First-principles data

Task: estimate the PBEsol result for Cu substituting for Co (next to 12 Co) in IrCo7 [Fm-3m] (1 in 28).
Answer: substitution energy 0.23 eV

Task: estimate the PBEsol result for a Hg-on-Ga substitution (site 1 of 3) in Y₂RhNi₃Ga₄ [C222] (sublattice concentration 1/12).
Answer: substitution energy 1.09 eV

Q: What does PBEsol give for an In-on-Si substitution in orthorhombic dibarium silicate (sublattice concentration 1/4)?
A: The substitution energy is 8.25 eV.

Task: estimate the r²SCAN-L result for a Ga-on-Pt substitution in platinum ditelluride [P-3m1] (sublattice concentration 1/9) (remark: doubtful: it includes the strain energy of another functional's geometry).
Answer: substitution energy 0.62 eV

Task: estimate the PBEsol result for a Sn-on-As substitution in ordered ZnSiP₁.₅As₀.₅ [C2] (sublattice concentration 1/4).
Answer: substitution energy 1.68 eV

Task: estimate the r²SCAN+D3(BJ)-ATM+SOC result for a N-on-S substitution (site 1 of 2) in In₃Se₂S₂ [R3m] (sublattice concentration 1/8) (remark: doubtful: it includes the strain energy of another functional's geometry).
Answer: substitution energy 1.34 eV

Task: estimate the r²SCAN+SOC result for a W-on-Mo substitution in MoRu₅ [Amm2] (sublattice concentration 1/6) (remark: doubtful: it includes the strain energy of another functional's geometry).
Answer: substitution energy 0.06 eV

Q: What does HSE06 give for a Sn-on-Ga substitution in Sr₂RhGa [R3m] (sublattice concentration 1/7)?
A: The substitution energy is 0.17 eV.